Formula & Symmetry & Case & Functional & Remark & ⁷³Ge quadrupolar coupling constant [MHz] & Asymmetry parameter of the electric-field-gradient (EFG) tensor & net spin within the atom's Voronoi cell [electrons] & l = 0 projected spin population in the atom's PAW sphere [electrons] & p-orbital spin population in the atom's PAW sphere [electrons] & d-orbital spin population in the atom's PAW sphere [electrons] \\
\hline
rutile GeO2 & #136 & Ga atom occupying a Ge lattice site adjacent to an O vacancy, charge 0, spin 1/2, about Cs symmetry, nucleus: Ge with 6 O at 1.88 to 1.90 Å, 3.41 Å from the atom with the most spin & HSE06 & this charge is never the stable one & 13.2 & 0.10 & 0.017 & 0.011 & 0.009 & 0.003 \\